[vdW-DF2] SiH2I2 on Ru(0001) with one hcp-hollow O per four surface Ru atoms in a (2×2) arrangement, coverage 0.99 per nm², reacted: split into SiHI (on O and Ru), H (on Ru) and I (on Ru), 1 Si-H and 1 I-Si bonds opened (remark: not checked against measurements; other products may be lower): adsorption energy of the reacted state relative to the gas-phase molecule (negative if exothermic) = -2.21 eV
[PBEsol] CaTiO3 crystallized in a perovskite lattice, epitaxial (001) film, in-plane biaxial strain of 0%, orthorhombic Pnma, pseudocubic a ≤ b, monodomain, 0 K, strain held fixed (remark: the same calculation in r2SCAN+rVV10 missed its lab check; r2SCAN+rVV10 overestimates undoped CaTiO3's permittivity): effective dielectric constant perpendicular to the film plane over a ±1 MV/cm field range = 206, electric-field-induced polarisation normal to the film plane at 1 MV/cm = 18.14 μC cm⁻², energy stored per unit volume at a through-thickness field of 1 MV/cm = 5.44 J/cm³
[r2SCAN+rVV10] layered hexagonal (held flat) AlN with Mg on 16.7% of the cation sites and Ta on 8.33% of the cation sites, clamped to the wurtzite phase's (0001) plane at -1% biaxial strain, one quasi-random Al36Mg8Ta4N48 cell (remark: not checked against measurements): lattice constant a = 3.148 Å, c = 4.484 Å
[HSE06 on r2SCAN geometries] amorphous Ga-Zn-O with Ga:Zn = 1:2, O vacancy (charge +1; the missing O was bonded to 1 Ga and 2 Zn; nearest metals Ga at 1.7 Å, Zn at 1.9 Å, Zn at 2.3 Å, Ga at 3.0 Å and Ga at 3.5 Å) (remark: not checked against measurements; a learned potential made the glass; this form is never the stable one in HSE06): standard deviation of the full EPR spectrum due to In, Ga and H hyperfine splittings = 84.1 mT, standard deviation of the complete electron paramagnetic resonance line shape from hyperfine coupling to all indium, gallium and hydrogen nuclei but the single largest contributor = 1.5 mT, fractional spin participation ratio in a supercell of approximately 160 atoms = 0.039
[PBEsol] layered hexagonal (held flat) Al0.75Sc0.25N with O on 6.25% of the anion sites and compensating vacancies on 2.08% of the cation sites, stress-free, one quasi-random Al35Sc12N45O3 cell (remark: the same calculation in HSE06 missed its lab check): calculated VBM–CBM gap (counting any defect levels) = 2.09 eV
[B2GP-PLYP-D3(BJ)//ωB97X-D3(BJ)] gas-phase dissociative ionization e⁻ + SiH(OEt)3 → Si(OEt)3⁺ + H + 2 e⁻ (remark: not checked against measurements): thermochemical threshold Eth(0 K) = 9.76 eV
[ωB97M-V//ωB97X-D3(BJ)] gas-phase fragmentation of the rearranged TeO2F⁺ cation to F⁺ and neutral TeO2 (remark: not checked against measurements; unsure, as CCSD(T) disagrees): ΔE_diss(0 K) = 10.10 eV
[PBEsol] cobalt disilicide (CoSi2), densely packed, square-faceted A step on the (111) facet, C1 (fluorite) structure, non-reconstructed stepped (112) surface, whole Si-Co-Si sandwich outermost, one-layer steps between 8.7 Å terraces, energetically most favourable edge in PBEsol halfway between the chemical potential limits, edge coordination down to 5 at Si, surplus of 1 Si per step period over crystal and terraces: decrease in step formation energy per step period upon structural relaxation = 106 meV, number of missing neighbors within 2.76 Å per step period, in excess of those of the terraces = 2.67, period along the step edge = 3.76 Å, step height h = 3.07 Å